Simulation summary

InMn2CuTe4 [I-42m]
functional: r²SCAN
cell volume per atom: 31 Å^3/atom